{"compound": "cubic Ir6Al2B", "space_group": "Fm-3m", "method": "r2SCAN", "average Bader volume of Ir [Å3]": 17.9, "average Bader volume of Al [Å3]": 5.1, "average Bader volume of B [Å3]": 4.5}
{"compound": "SrLa2SbN", "space_group": "P4/mmm", "method": "r2SCAN+rVV10", "Sr-site Vzz [×10²¹ V/m²]": -14.2, "asymmetry parameter η of the Sr EFG tensor": 0.00, "magnitude of CQ(Sr) [MHz]": 105, "highest NQR transition frequency for Sr [MHz]": 17.5, "La-site Vzz [×10²¹ V/m²]": -34.6, "asymmetry parameter η of the La EFG tensor": 0.06}
{"compound": "tetragonal CaCu2Si2", "space_group": "P4/nmm", "method": "r2SCAN", "free-carrier plasma frequency [eV]": 5.97, "root-mean-square Fermi velocity [×10⁵ m/s]": 8.14, "ρ0λ product [×10⁻¹⁶ Ω m²]": 11.5, "lowest free-carrier plasma energy [eV]": 5.43, "ωp,max [eV]": 6.23, "ρλ along the most favorable axis [×10⁻¹⁶ Ω m²]": 10.4}
{"compound": "Sc4Pd4Pt5", "space_group": "I4/m", "method": "r2SCAN", "spectral reflectance R(λ) at 450 nm [%]": 49, "spectral reflectance R(λ) at 550 nm [%]": 51, "spectral reflectance R(λ) at 633 nm [%]": 54, "spectral reflectance R(λ) at 650 nm [%]": 55}
{"compound": "monoclinic Na2Au3Si2", "space_group": "C2/m", "method": "r2SCAN", "average Bader volume of Na [Å3]": 9.0, "average Bader volume of Au [Å3]": 27.2, "average Bader volume of Si [Å3]": 18.0}
{"compound": "hexagonal Zr3NiRhAuAl3", "space_group": "P-6", "method": "r2SCAN", "spectral reflectance R(λ) at 450 nm [%]": 49, "spectral reflectance R(λ) at 550 nm [%]": 57, "spectral reflectance R(λ) at 633 nm [%]": 55, "spectral reflectance R(λ) at 650 nm [%]": 57}
{"compound": "triclinic C34H31NO2", "space_group": "P1", "method": "r2SCAN+SOC", "r2SCAN gap with SOC [eV]": 4.12}
{"compound": "Ra2CmF8", "space_group": "C2/m", "method": "HSE06", "calculated VBM–CBM gap [eV]": 2.03}